compound; case; method; remark; energy barrier measured from the isolated adsorbed reactants [eV]
reaction MoOCl4* + Si* → MoOCl3* + SiCl* on Mo/Si-terminated tetragonal MoSi2(110); -; RPBE//rev-vdW-DF2; the barrier may be too low, as DFT didn't follow the whole path; 1.03
reaction MoO2Br2* + Al* → MoO2Br* + AlBr* on the Mo(110) surface; -; r2SCAN+rVV10//rev-vdW-DF2; "the same calculation in rev-vdW-DF2 missed its lab check; close to its periodic image, so may depend on the cell's size"; 1.04
reaction CH3C(C)C(C)CH* + O* → CH2C(C)C(C)CH* + OH* on the Ru(10-11) surface; -; r2SCAN+rVV10//rev-vdW-DF2; "the same calculation in rev-vdW-DF2 missed its lab check; the barrier may be too low, as DFT didn't follow the whole path"; 1.34
reaction Ir(C2H5)F5* + H* → IrF5* + C2H6* on the Ir(111) surface; -; RPBE//rev-vdW-DF2; "the saddle is only one stage's, and another may be higher; DFT didn't follow the whole path; further bonds break past the saddle"; 1.31
reaction CH3CHC(O)CHCHCHCH* + O* → CH3CHC(O)CHCHCHC* + OH* on the Rh(111) surface; -; RPBE//rev-vdW-DF2; -; 1.32
reaction TiCp2* + H* → Ti(Cp)* + CpH* on N/Ti-terminated TiN(100); -; optB88-vdW//rev-vdW-DF2; "the same calculation in rev-vdW-DF2 missed its lab check; the saddle is only one stage's, and another may be higher; DFT didn't follow the whole path"; 1.11
reaction iPr-amd* + O* → CH3CH(CH2)NC(CH3)NCH(CH3)CH3* + OH* on Co(0001); iPr-amd: N,N'-diisopropylacetamidinate; optB88-vdW//rev-vdW-DF2; the same calculation in rev-vdW-DF2 missed its lab check; 1.61
the reaction (CH3)2NNH2* + O* → CH3N(CH2)NH2* + OH* on W(110); -; r2SCAN+rVV10//rev-vdW-DF2; the same calculation in rev-vdW-DF2 missed its lab check; 1.45